First-principles data

At the r2SCAN+rVV10 level, ZnO with 4.17% cation-site Al doping compensated by 2.08% cation-site vacancies in the layered-hexagonal (h-BN-type) phase, layers held planar (unstressed, disorder represented by a single Zn45Al2O48 quasirandom cell) shows an effective coordination number of Zn of 4.4, an average bond length of Zn of 2.020 Å, an effective coordination number of Al of 4.5, an average bond length of Al of 1.851 Å, an effective coordination number of O of 4.3 and an average bond length of O of 2.008 Å. According to r2SCAN+rVV10, a (111) superlattice of rock-salt MgO and ZnO (2 and 1 cation planes in turn, stress-free, space group P-3m1) (remark: not checked against measurements) has an effective coordination number of Zn of 6, a largest deviation of Zn from its ideal lattice site of 0.00 Å and a largest deviation of O from its ideal lattice site of 0.04 Å. At the r2SCAN+rVV10 level, layered hexagonal phase of ZnS with a magnesium cation fraction of 16.7%, constrained to stay flat (unstressed, disorder represented by a single Zn40Mg8S48 quasirandom cell) shows an effective coordination number of Zn of 3.4, an average bond length of Zn of 2.317 Å, an effective coordination number of Mg of 4.4, an average bond length of Mg of 2.482 Å, an effective coordination number of S of 3.5 and an average bond length of S of 2.341 Å. According to r2SCAN+rVV10, zinc- and tantalum-doped TiO2 anatase (1 Zn and 2 Ta in place of titanium in 16 formula units) (energetically most favorable arrangement found, stress-free cell (P-4m2)) (remark: not checked against measurements) has an effective coordination number of Zn of 5.4, a largest deviation of Zn from its ideal lattice site of 0.00 Å, an average Ta bond length of 1.971 Å, a shortest Ta bond length of 1.927 Å, an effective coordination number of Ta of 5.9 and a largest deviation of Ta from its ideal lattice site of 0.05 Å. At the r2SCAN+rVV10 level, Ti-substituted wurtzite Zn0.67Mg0.33O (cation-site fraction 4.17%) with compensating cation vacancies (cation-site fraction 4.17%) (unstressed, disorder represented by a single Zn28Mg16Ti2O48 quasirandom cell) shows an effective coordination number of Zn of 4.0, an average bond length of Zn of 1.968 Å, an effective coordination number of Mg of 4.0, an average bond length of Mg of 1.967 Å, an effective coordination number of Ti of 4.3 and an average bond length of Ti of 1.889 Å. According to r2SCAN+rVV10, La-substituted ZnO in the rocksalt structure (cation-site occupancy: 8.33% La, 4.17% compensating vacancies) (unstressed, disorder represented by a single Zn42La4O48 quasirandom cell) has an effective coordination number of Zn of 5.4, an average bond length of Zn of 2.106 Å, an effective coordination number of La of 5.5, an average bond length of La of 2.380 Å, an effective coordination number of O of 5.0 and an average bond length of O of 2.115 Å. At the r2SCAN+rVV10 level, rock salt ZnO with Li on 4.17% of the cation sites and Sc on 4.17% of the cation sites (stress-free, one quasi-random Zn44Li2Sc2O48 cell) shows an effective coordination number of Zn of 5.9, an average bond length of Zn of 2.125 Å, an effective coordination number of Sc of 6.0, an average bond length of Sc of 2.108 Å, an effective coordination number of Li of 5.8 and an average bond length of Li of 2.172 Å. At the r2SCAN+rVV10 level, (Li, Y)-codoped ZnO in the rocksalt structure (4.17% and 4.17% of cation sites, respectively) (unstressed, disorder represented by a single Zn44Li2Y2O48 quasirandom cell) shows an effective coordination number of Zn of 5.9, an average bond length of Zn of 2.127 Å, an effective coordination number of Y of 6.0, an average bond length of Y of 2.226 Å, an effective coordination number of Li of 5.6 and an average bond length of Li of 2.176 Å.